Computed values

crystal  system  method  remark  ΔG_rxn at 25 °C [kJ mol⁻¹]
the aqueous reaction H2O2 + H14Si9 (SMILES [SiH2]1[SiH]2[SiH2][SiH]3[SiH2][SiH]1[SiH2][SiH]3[SiH2]2) → H2O + H14OSi9 (SMILES O1[SiH2][SiH]2[SiH2][SiH]3[SiH2][SiH]1[SiH]([SiH2]2)[SiH2]3)  undissociated molecules at 1 mol/L in pure water, no explicit solvent  PBE0-D3(BJ)/SMD//B3LYP-D4  checked against only a few measurements  -446.9
aqueous reaction HF + Si(OH)3(OSi(OH)2(NHSiH3)) → SiH3(NH2) + Si(OH)3(OSiF(OH)2)  undissociated species, c = 1 mol/L, pure H2O as implicit solvent only  LC-ωPBE-D3(BJ)/SMD//B3LYP-D4  checked against only a few measurements; the continuum hydrates HF too weakly  -61.9
reaction H2SO4 + Si(OH)3(N(SiH3)2) → Si(OH)3(OS(O)2(OH)) + SiH3(NHSiH3) in aqueous solution  undissociated species, c = 1 mol/L, pure H2O as implicit solvent only  PBE0-D3(BJ)/SMD//B3LYP-D4  checked against only a few measurements  -22.9
reaction of H2O2 with SiF(OH)2(OSiH3) in water to give SiF(OH)2(OOH) and SiH3(OH)  undissociated species, c = 1 mol/L, pure H2O as implicit solvent only  LC-ωPBE-D3(BJ)/SMD//B3LYP-D4  checked against only a few measurements  38.3